DFT results

compound, symmetry, system, theory, result
Lu5ScIrO12, P1, -, GGA-PBEsol, Voigt–Reuss–Hill shear modulus 71.77 GPa; Hill Young's modulus E_H 187.4 GPa; maximum zone-centre phonon frequency ω_max of the modelled cell 708.2 cm^-1; maximum spin magnetic moment on a single atom 1.260 μB; mixing energy relative to Sc6IrO12 and Lu6IrO12 in the R-3 structure 2.239 meV atom⁻¹; Poisson's ratio from the Hill-averaged bulk and shear moduli 0.306
Ni3Ge2, P2/c, "Ga substituting for Ge (6-fold site), 1 in 12", r2SCAN meta-GGA, "unit-cell edge length a 3.797 Å; unit cell dimension b 6.673 Å; lattice parameter c 4.935 Å; ⟨d_NN⟩ (dopant site, 6-fold coordination) 2.420 Å; per-atom volume change ΔV/V_0 -0.078 %"
Pd8Cu(110) slab, I4/mmm, t_film = 5.8 Å, DFT-LDA, density of states N(E) averaged over approximately E_F ± 0.2 eV 1.800 states/eV per atom
HfMoO4, I41/amd, "Bi substituting for Mo, 1 in 4", WC, total magnetization of the cell 5 μB; maximum spin magnetic moment on a single atom 1.440 μB